{"formula": "AgPbBiTe3", "sg": "Imm2", "case": "(011) surface", "xc": "r²SCAN", "r²SCAN adsorption energy of O [eV]": 1.718, "OOH adsorption energy (r2SCAN) [eV]": 4.05, "r2SCAN adsorption energy of O relative to that of OOH [eV]": -2.34}